rhombohedral In₃AlSbP₃ (R3m) by PBEsol => mean electron effective mass 0.07 m_e
hexagonal Na₆SbBi (P6̄m2) by PBEsol => bulk modulus 19 GPa
La3TiAl2O9 (P4/mmm) by MACE-MPA-0 (machine-learned potential) => volume 11.5 Å³/atom
Zr4O7S (Pmm2) by HSE03 => calculated band gap 2.52 eV
cubic CsGeBr₃ (cesium germanium bromide) (Pm3̄m), at the lattice parameters of CsSnBr₃ by PBEsol => calculated band gap 1.03 eV
orthorhombic GaInAsSb (Pmm2), biaxially strained by +2.4% in the (001) plane, cell otherwise fixed by PBE => lowest optical phonon at the zone centre (negative if imaginary) 52.29 cm⁻¹
β-MoSi2 (P6222) by r2SCAN => bulk modulus 222 GPa; vs experiment: MoSi2 (tetragonal, I4/mmm): bulk modulus = 191.8 GPa (about 95% dense, 5.991 g/cc)
trigonal GaYN₂ (P3m1) by PBEsol => lowest optical phonon at the zone centre (negative if imaginary) 119.2 cm⁻¹
TaRu2Al (P4/mmm), +3.6% shear strain between [100] and [001] by vdW-DF-C09 => calculated band gap 0.00 eV
BaTiO2S (P4/mmm) by PBEsol => lowest optical phonon at the zone centre (negative if imaginary) -386.8 cm⁻¹
tetragonal ordered SnSe₀.₅Te₀.₅ (P4mm) by LDA => density of states within about 0.2 eV of the Fermi level 0.425 states/eV per atom, mean Fermi velocity 6.840 10⁵ m/s
rhombohedral InSbNi₂O₆ (R3), +1% equibiaxial strain in (0001) by MACE-MPA-0 (machine-learned potential) => energy relative to the unstrained cell 2.325 meV/atom, mean in-plane stress, positive in tension 3.233 GPa